Calculated properties

Q: What does RPBE give for S diffusion along the fcc Ir Σ3[1-10](112) STGB (remark: the same calculation in r2SCAN missed its lab check)?
A: The E_seg relative to the most stable bulk Ir site (negative = bound) is -1.05 eV.